DFT results

WC run on ZnTe (space group F-43m) finished: computed bandgap = 0.95 eV [experimental value: band gap = 2.25 eV (zinc blende)]